Computed values

| compound | case | functional | remark | result |
|---|---|---|---|---|
| amorphous InGaZnO4 of low density (5.53 g/cm³) | O atom (bonded to 1 In, 1 Ga and 2 Zn; 3.13 Å from the defect) at an O vacancy (charge +2; the missing O was bonded to 3 In and 1 Zn; nearest metals In at 2.2 Å, In at 2.4 Å, In at 2.8 Å, In at 3.3 Å and Zn at 3.5 Å) | r²SCAN | not checked against measurements; a learned potential made the glass; includes a lasting rearrangement of the glass; without the cell's charged background, about 0.2 eV higher per unit of positive charge; with the core hole its sign may differ | initial-state O 1s binding-energy shift (relative to its element's mean in the defect-free film) -0.14 eV; initial-state O 1s binding-energy shift (relative to the same atom without the defect) -0.14 eV |
| In2O3 in the amorphous state | O atom (bonded to 4 In; 2.83 Å from the defect) at an O vacancy (charge +2; the missing O was bonded to 4 In; nearest metals In at 2.1 Å, In at 2.2 Å, In at 2.9 Å, In at 3.0 Å and In at 3.9 Å) | r²SCAN | not checked against measurements; a learned potential made the glass; without the cell's charged background, about 0.2 eV higher per unit of positive charge; with the core hole its sign may differ | initial-state O 1s binding-energy shift (relative to its element's mean in the defect-free film) 0.41 eV; initial-state O 1s binding-energy shift (relative to the same atom without the defect) 0.22 eV |
| amorphous In-Ga-Zn-O (In:Ga:Zn = 2:2:1) | O atom (bonded to 1 In and 2 Ga; 3.80 Å from the defect) at interstitial H (charge -1; as a hydroxyl; nearest metals Ga at 2.3 Å, In at 2.7 Å, Ga at 2.9 Å, In at 2.9 Å and Ga at 2.9 Å) | r²SCAN | not checked against measurements; a learned potential made the glass; metals trap two of the electrons, and in HSE06 such forms are almost never as stable as charge +1; without the cell's charged background, about 0.2 eV higher per unit of positive charge; with the core hole its sign may differ | initial-state O 1s binding-energy shift (relative to its element's mean in the defect-free film) -0.06 eV; initial-state O 1s binding-energy shift (relative to the same atom without the defect) 0.08 eV |
| amorphous In-Ga-Zn-O (In:Ga:Zn = 5:1:3) | O atom (bonded to 1 In and 3 Zn; 2.76 Å from the defect) at an O vacancy (charge +2; the missing O was bonded to 1 In, 1 Ga and 2 Zn; nearest metals Zn at 2.0 Å, Zn at 2.3 Å, In at 2.6 Å, Ga at 2.9 Å and Ga at 3.2 Å) | r²SCAN | not checked against measurements; a learned potential made the glass; includes a lasting rearrangement of the glass; without the cell's charged background, about 0.2 eV higher per unit of positive charge; with the core hole its sign may differ | initial-state O 1s binding-energy shift (relative to its element's mean in the defect-free film) 0.20 eV; initial-state O 1s binding-energy shift (relative to the same atom without the defect) 0.30 eV |
| amorphous In-Ga-Zn oxide (In:Ga:Zn = 1:2:1) | O atom (neighbours Ga at 1.89 Å (which has 4 O), Ga at 1.91 Å (5 O), Zn at 2.14 Å (4 O), In at 2.29 Å (6 O)), defect-free, quenched sample 3 | r²SCAN | not checked against measurements; a learned potential made the glass | initial-state O 1s binding-energy shift (relative to its element's mean in the defect-free film) 0.61 eV |
| amorphous In-Ga-Zn-O (In:Ga:Zn = 5:1:6) | O atom (bonded to 1 In and 3 Zn; 3.01 Å from the defect) at an O vacancy holding one H (charge -1; as H on metal; the missing O was bonded to 1 In, 1 Ga and 1 Zn; nearest metals Ga at 1.6 Å, In at 2.2 Å, Zn at 2.9 Å, In at 3.3 Å and In at 3.5 Å) | r²SCAN | not checked against measurements; a learned potential made the glass; it may ionize in a larger cell; metals trap two of the electrons, and in HSE06 such forms are almost never as stable as charge +1; without the cell's charged background, about 0.2 eV higher per unit of positive charge; with the core hole its sign may differ | initial-state O 1s binding-energy shift (relative to its element's mean in the defect-free film) 0.24 eV; initial-state O 1s binding-energy shift (relative to the same atom without the defect) -0.09 eV |
| amorphous In-Ga-Zn-O (In:Ga:Zn = 3:1:1) | O atom (bonded to 3 In; 2.59 Å from the defect) at an O vacancy (charge +2; the missing O was bonded to 2 In and 2 Zn; nearest metals In at 2.0 Å, Zn at 2.3 Å, Zn at 2.3 Å, In at 3.0 Å and Zn at 3.4 Å) | r²SCAN | not checked against measurements; a learned potential made the glass; includes a lasting rearrangement of the glass; without the cell's charged background, about 0.2 eV higher per unit of positive charge; with the core hole its sign may differ | initial-state O 1s binding-energy shift (relative to its element's mean in the defect-free film) -0.17 eV; initial-state O 1s binding-energy shift (relative to the same atom without the defect) 0.36 eV |
| Ga2O3 in the amorphous state | O atom (neighbours Ga at 1.87 Å (which has 3 O), Ga at 1.87 Å (4 O), Ga at 1.94 Å (5 O); 2.42 Å from the defect) at an O vacancy (charge 0; the missing O was bonded to 3 Ga; nearest metals Ga at 1.3 Å, Ga at 1.7 Å, Ga at 3.0 Å, Ga at 3.2 Å and Ga at 3.3 Å) | r²SCAN | not checked against measurements; a learned potential made the glass; includes a lasting rearrangement of the glass; with the core hole its sign may differ | initial-state O 1s binding-energy shift (relative to its element's mean in the defect-free film) 0.66 eV; initial-state O 1s binding-energy shift (relative to the same atom without the defect) 0.70 eV |
| amorphous In-Ga-Zn-O (In:Ga:Zn = 1:3:2) | O atom (bonded to 2 Ga and 1 Zn; 3.24 Å from the defect) at an O vacancy holding one H (charge +1; as H on metal; the missing O was bonded to 1 In, 1 Ga and 1 Zn; nearest metals Zn at 1.8 Å, In at 2.2 Å, Ga at 2.7 Å, Zn at 3.3 Å and Zn at 3.7 Å) | r²SCAN | not checked against measurements; a learned potential made the glass; without the cell's charged background, about 0.2 eV higher per unit of positive charge; with the core hole its sign may differ | initial-state O 1s binding-energy shift (relative to its element's mean in the defect-free film) 0.07 eV; initial-state O 1s binding-energy shift (relative to the same atom without the defect) 0.04 eV |
| amorphous In-Ga-Zn-O (In:Ga:Zn = 3:1:2) | O atom (of a hydroxyl; neighbours Zn at 2.01 Å (which has 4 O), Ga at 2.04 Å (5 O), Zn at 2.23 Å (5 O); H at 0.987 Å; 0.99 Å from the defect) at interstitial H (charge +1; as a hydroxyl; nearest metals In at 2.5 Å, Zn at 2.5 Å, Zn at 2.5 Å, Ga at 2.7 Å and Ga at 3.0 Å) | r²SCAN | not checked against measurements; a learned potential made the glass; without the cell's charged background, about 0.2 eV higher per unit of positive charge; with the core hole its sign may differ | initial-state O 1s binding-energy shift (relative to its element's mean in the defect-free film) 0.76 eV; initial-state O 1s binding-energy shift (relative to the same atom without the defect) 0.98 eV |
| amorphous In-Ga-Zn-O (In:Ga:Zn = 1:1:4) | O atom (bonded to 1 In, 1 Ga and 2 Zn; 2.98 Å from the defect) at an O vacancy (charge 0; the missing O was bonded to 1 In, 1 Ga and 1 Zn; nearest metals In at 1.9 Å, Zn at 2.0 Å, Ga at 2.0 Å, Zn at 3.2 Å and Zn at 3.3 Å) | r²SCAN | not checked against measurements; a learned potential made the glass; it may ionize in a larger cell; with the core hole its sign may differ | initial-state O 1s binding-energy shift (relative to its element's mean in the defect-free film) -0.01 eV; initial-state O 1s binding-energy shift (relative to the same atom without the defect) 0.27 eV |
| amorphous In-Ga-Zn-O (In:Ga:Zn = 2:1:1) | O atom (bonded to 2 In, 1 Ga and 1 Zn; 2.33 Å from the defect) at interstitial H (charge -1; as H on metal; nearest metals Zn at 1.5 Å, Ga at 2.1 Å, In at 2.6 Å, In at 3.2 Å and Ga at 3.5 Å) | r²SCAN | not checked against measurements; a learned potential made the glass; usually not the lowest form at this charge; without the cell's charged background, about 0.2 eV higher per unit of positive charge; with the core hole its sign may differ | initial-state O 1s binding-energy shift (relative to its element's mean in the defect-free film) 0.21 eV; initial-state O 1s binding-energy shift (relative to the same atom without the defect) -0.15 eV |